DFT results

| formula | space group | system | functional | remark | result |
|---|---|---|---|---|---|
| Ni5In | Cmmm | - | AM05 | doubtful: it includes the strain energy of another functional's geometry | heat of formation 0.02 eV atom⁻¹ |
| SnTi3 | Pm-3m | lutetium-on-titanium substitution (Lu_Ti), 1 in every 24 substituted | HSE | - | density of states N(E) averaged over approximately EF ± 0.4 eV 0.889 states/eV per atom |
| Mg3ZnO4 | Imm2 | (100) surface, 3.5 Å film | r2SCAN+D3(BJ) | - | CBM depth below vacuum 2.52 eV |
| Ta3Si2 | P4/mbm | neutral interstitial oxygen (O_i), 30-atom supercell | vdW-DF3-opt2 | - | density of states N(E) averaged over approximately EF ± 0.4 eV 0.524 states/eV per atom |
| HgAg2Br4(101) surface | I-42m | thickness t = 5.4 Å | HISS | - | CBM depth below vacuum 3.87 eV |
| Cu2SiTe3 | Cm | - | r²SCAN | - | Debye temperature derived from elastic moduli 246.1 K |
| triclinic TaBiO4 | - | potassium-on-bismuth substitution (K_Bi) (site 2 of 2), 1 in every 4 substituted | r2SCAN+rVV10 | - | substitution energy 1.72 eV |
| InCl3 | - | isolated sheet | LDA | - | ionisation energy 8.23 eV |
| NaFeP | P4/nmm | (101) surface, 13.1 Å film | PBEsol+DMFT | - | largest screened d-shell local moment in the paramagnetic phase 1.367 μB; largest instantaneous d-electron local moment 2.033 μB; quasiparticle mass enhancement 1/Z 2.744 |
| güggenite (Cu2MgO3) | - | (010) surface, thickness t = 9.3 Å | LDA+U | doubtful: it includes the strain energy of another functional's geometry | γ_surf 1.75 J m⁻² |
| GaZn8Ag2(001) surface | C2/m | thickness t = 12.7 Å | r²SCAN | - | γ_surf 0.95 J m⁻² |
| Au5Cr | Cmmm | molybdenum-on-chromium substitution (Mo_Cr), 1 in every 4 substituted | MS1 | - | density of states N(E) averaged over approximately EF ± 0.4 eV 0.433 states/eV per atom; DOS spin polarization near EF -4.36 %; net spin magnetization integrated over the cell 0.869 μB; maximum local spin moment 3.842 μB |
| MoBiO4 | Pnc2 | (010) surface, 5.4 Å film | GGA-PBEsol | - | density of states N(E) averaged over approximately EF ± 0.2 eV 0.513 states/eV per atom |
| ordered GaP0.4Sb0.6 | Imm2 | - | PET-OMAD-S (machine-learned potential) | - | wavenumber of the lowest-lying optical phonon at the Brillouin zone centre (negative if imaginary) 49.92 cm-1 |
| TaAsO5(100) surface | P4/n | thickness t = 16.6 Å | OFR2 | - | ionisation energy 7.53 eV |
| TiMoS4 | Cm | - | BEEF-vdW | - | cell volume per atom 20.0 A^3/atom |